DFT results

The recoil ejection of O from the surface of amorphous SiO2 with 4.1 Si-CH3 per nm² (kick along the outward normal to the O atom, which has 2 O-Si bonds to the surface and lies 1.86 Å below the highest atom, 1.45 nm² cell at 0 K, one trajectory after a recoil of 10.5 eV) was studied in r²SCAN molecular dynamics (remark: a learned potential made the glass), where its normal kinetic energy of the O atom at 86.98 fs equals 0.49 eV, its normal kinetic energy of the O atom at 107.98 fs equals 0.48 eV and its normal kinetic energy of the O atom at 127.48 fs equals 0.48 eV.

The recoil ejection of O from the surface of bare amorphous InGaZnO4 (kick along the outward normal to the O atom, which has 1 O-In and 1 O-Ga bonds to the surface and is outermost, 1.16 nm² cell at 0 K, one trajectory after a recoil of 6.035 eV) was studied in r²SCAN molecular dynamics (remark: a learned potential made the glass), where its normal kinetic energy of the O atom at 6.61 fs equals 4.39 eV, its normal kinetic energy of the O atom at 15.31 fs equals 1.80 eV, its normal kinetic energy of the O atom at 27.83 fs equals 1.06 eV, its normal kinetic energy of the O atom at 44.16 fs equals 0.61 eV and its normal kinetic energy of the O atom at 62.16 fs equals 0.43 eV.

The recoil ejection of O from the surface of fluorinated monoclinic HfO2(001), with 7.6 bridging F per nm² (outward normal impulse on the oxygen atom, bound to the surface via 2 hafnium neighbors and recessed 0.21 Å from the highest atom, recoil energy 10.74 eV, one trajectory in a 1.06 nm² cell at 0 K) was studied in r²SCAN molecular dynamics, where its normal kinetic energy of the O atom at 65.53 fs equals 0.84 eV.

The recoil ejection of O from the surface of bare (100)-oriented MgO surface (single trajectory, topmost O bonded to 5 Mg atoms of the slab and given 11.16 eV of kinetic energy along the outward normal, 1.41 nm² supercell, T = 0 K) was studied in r²SCAN molecular dynamics, where its normal kinetic energy of the O atom at 4.7 fs equals 10.38 eV, its normal kinetic energy of the O atom at 9.7 fs equals 8.54 eV, its normal kinetic energy of the O atom at 14.36 fs equals 6.59 eV, its normal kinetic energy of the O atom at 20.94 fs equals 4.40 eV, its normal kinetic energy of the O atom at 29.06 fs equals 2.86 eV and its normal kinetic energy of the O atom at 37.31 fs equals 1.97 eV.

The recoil ejection of O from the surface of bare α-Al2O3(0001) (kick 25° from the outward normal at a random open azimuth to the O atom, which has 3 O-Al bonds to the surface and lies 0.14 Å below the highest atom, 1.37 nm² cell at 0 K, one trajectory after a recoil of 14.09 eV) was studied in r²SCAN molecular dynamics, where its normal kinetic energy of the O atom at 44.97 fs equals 1.96 eV, its normal kinetic energy of the O atom at 55.71 fs equals 1.35 eV, its normal kinetic energy of the O atom at 69.5 fs equals 0.94 eV and its normal kinetic energy of the O atom at 86.57 fs equals 0.70 eV.

The recoil ejection of O from the surface of monolayer of MoS2, then modified (added O: 0.7 per nm²) (outermost O atom with 1 O-S bond to the surface, 4.231 eV recoil along the outward surface normal, 1.40 nm² cell, 0 K, single trajectory) was studied in r²SCAN molecular dynamics, where its normal kinetic energy of the O atom at 8.63 fs equals 1.73 eV, its normal kinetic energy of the O atom at 27.52 fs equals 0.46 eV, its normal kinetic energy of the O atom at 48.52 fs equals 0.39 eV and its normal kinetic energy of the O atom at 72.52 fs equals 0.33 eV.